r2SCAN+U predicts that V2SiO4 (space group Pmma, #51) has a bulk modulus of 193 GPa.
DFT-r2SCAN gives RhVO4 (space group Pnc2, #30) a bulk modulus of 218 GPa.
DFT-r2SCAN gives Bi2ZnO6 (space group P4_2/mnm, #136) a bulk modulus of 148 GPa.
r2SCAN+U predicts that Ni3InIO8 (space group P-1) has a bulk modulus of 76 GPa.
r2SCAN+rVV10 predicts that Ba2AgSb (space group Fm-3m, #225) has a bulk modulus of 33 GPa.
DFT-r2SCAN predicts that LaMnCuGe2 (space group I-4m2, #119) has a bulk modulus of 91 GPa.
r2SCAN+U predicts that LuTiO3 (space group Cc, #9) has a bulk modulus of 168 GPa.
DFT-r2SCAN gives BaCdPF (space group P4/nmm, #129) a bulk modulus of 53 GPa.
DFT-r2SCAN predicts that Ca6Ti5VN12 (space group Pmm2, #25) has a bulk modulus of 131 GPa.
DFT-r2SCAN predicts that Mg2PdO4 (space group Imma) has a bulk modulus of 153 GPa.
When CuInSe2 (chalcopyrite, I-42d) is measured, the bulk modulus is 53.6 GPa. r2SCAN+rVV10 predicts that CuInSe2 (space group P3m1, #156) has a bulk modulus of 72 GPa.
r2SCAN+U+rVV10 gives Mn3Si4O12 (space group P-1, #2) a bulk modulus of 76 GPa.